First-principles data

[optB88-vdW//r²SCAN+rVV10] a-SiO₂ slab with 4.1 surface OH per nm², inhibitor layer of (dimethylamino)trimethylsilane (bound by SiMe3(NMe2) + H* → SiC3H9* + C2H7N), supercell area of 1.45 nm² (remark: r2SCAN+rVV10 missed its lab check on layers' densities and losses; one patch of a glass that a learned potential made; the slab has a lower form): reaction energy per added molecule from 0 to 0.7 per nm² = -1.11 eV, reaction energy per added molecule from 0.7 to 1.4 per nm² = -1.17 eV, reaction energy per added molecule from 1.4 to 2.1 per nm² = -0.92 eV, reaction energy per added molecule from 2.1 to 2.8 per nm² = -0.72 eV, reaction energy per added molecule from 2.8 to 3.4 per nm² = -0.27 eV
[r²SCAN with HSE06 band edges + a polaron self-interaction correction] cassiterite (tin(IV) oxide), zinc substituting for tin (ZnSn), using elemental reference phases for the atomic chemical potentials (remark: not checked against measurements): defect formation enthalpy with the Fermi energy at midgap = 5.04 eV, ground-state defect charge for E_F − E_V = E_g/2 = -1 e